At the r²SCAN level, Mg$_2$ZnCdS$_4$ (space group Cm) shows a formation energy of -1.3 eV/atom. According to rVV10, a 2D sheet of monoclinic CdPbI₄ (space group C2/m) (1 monolayer) has a hole mass (harmonic mean over directions) of 0.796 m_e. According to HSE, the (11-20) face of SrCoAsO$_6$ (space group P312) (thickness t = 4.9 Å) has a surface energy of 0.5 J/m2. According to HSE, Ta$_4$NbMo$_5$ (space group P4/mmm) has a density of states within about 0.2 eV of the Fermi level of 0.614 states/eV per atom. According to GGA-PBEsol, Li substituting for Na in NaGaO2 (space group I-42d) (1 in 8) has an onset of strong absorption (10 per μm) of 3.926 eV, a reflectance at 589 nm of 9.399 %, a refractive index at 589 nm of 1.884, an extinction coefficient at 589 nm of 0.000, a refractive index at 193 nm of 1.631 and an extinction coefficient at 193 nm of 0.460. At the DFT-LDA level, MoIr$_3$ (space group P6$_3$/mmc) (remark: doubtful: it includes the strain energy of another functional's geometry) shows a formation energy of -0.3 eV/atom. At the vdW-DF2 level, a neutral Ba vacancy ($\mathrm{V_{Ba}}$) (6-fold site) in Ba$_2$Mg$_2$Sb$_2$O (space group P6$_3$/mmc) (42 atoms/cell) (remark: doubtful: the moment doesn't fit the electron count, so bands are partly filled on this k-mesh) shows a net spin moment of the cell of 0.862 μB and a largest spin moment on one atom of 0.097 μB. According to vdW-DF3-opt2, the (001) surface of WPtAu (space group P4/nmm) (12.3 Å film) (remark: doubtful) has a work function of 5.4 eV. According to WC, a Pb-on-Ti substitution ($\mathrm{Pb_{Ti}}$) in AlB2-type TiB$_2$ (space group P6/mmm) (site fraction 1/8) has a density of states within about 0.4 eV of the Fermi level of 0.234 states/eV per atom. At the LAK level, a neutral Sn vacancy ($\mathrm{V_{Sn}}$) (4-fold site) in Au$_2$Sn$_3$ (space group P6$_3$/mmc) (40 atoms/cell) shows a density of states within about 0.4 eV of the Fermi level of 0.378 states/eV per atom. According to HSE, Hf$_2$Sn$_2$Ge$_4$SO$_{15}$ (space group Cm) (intermediate defect pair) has a calculated widest gap near the Fermi level of 1.970 eV and a calculated gap between filled and empty levels of 1.970 eV. At the SevenNet-l3i5 (machine-learned potential) level, AgAuCu$_2$F$_{12}$ (space group C2) shows a transverse speed of sound in a polycrystal of 1.868 km/s and an elastic Debye temperature of 265.3 K. At the HSE level, Cd$_2$Hg$_2$ZnS$_5$ (space group I-4m2) shows a calculated smallest direct gap of 1.474 eV. According to r²SCAN, a Zn-on-Si substitution ($\mathrm{Zn_{Si}}$) in Ba$_3$SiO$_5$ (space group I4/mcm) (site fraction 1/4) has a calculated widest gap near the Fermi level of 4.107 eV and a calculated gap between filled and empty levels of 0.000 eV. At the r²SCAN level, Pd3AuSn2Sb6 (space group R-3) shows a lattice constant a of 9.303 Å, a lattice constant c of 11.40 Å, a density of 8.655 g/cm³, a mean distance to the nearest neighbour of 2.697 Å and a shortest distance between two atoms of 2.681 Å. At the HSE level, NaPSe$_3$ (space group C2/m) shows a volume of 27 Å³/atom. According to GGA-PBEsol, a Nb-on-Sc substitution ($\mathrm{Nb_{Sc}}$) in cubic Laves phase ScIr$_2$ (site fraction 1/8) has a substitution energy of 1.7 eV. At the HISS level, an isolated sheet of Hf$_2$PtSe$_4$Te$_2$ (space group Cm) (2 monolayers) shows a calculated smallest direct gap of 1.018 eV. At the DFT-LDA level, the (10-10) face of D019 WIr$_3$ (thickness t = 9.5 Å) shows a density of states within about 0.2 eV of the Fermi level of 0.629 states/eV per atom. At the GGA-PBEsol level, CuAlSeTe (space group I212121) shows a volume of 24 Å³/atom. According to DFT-LDA, an isolated sheet of GeAsSe (space group C2/m) (2 monolayers) has a calculated band gap of 0.3 eV. According to GGA-PBEsol, a (100) film of RhPt2Zn (about 8 Å thick ({110} on the underlying tetragonal axes), with Ni for the outermost Pt) has a work function of 4.7 eV. At the SevenNet-0 (machine-learned potential) level, a neutral N vacancy ($\mathrm{V_{N}}$) (site 3 of 5) in TaWMo$_3$N$_5$ (space group P3m1) (40-atom supercell, referenced to the pure elements) shows a formation energy of 2.1 eV. At the HSE level, a neutral Sr vacancy ($\mathrm{V_{Sr}}$) in SrSi$_2$ (space group R-3m) (Si-rich limit, 24-atom supercell) (remark: doubtful: it includes the strain energy of another functional's geometry) shows a formation energy of 1.7 eV.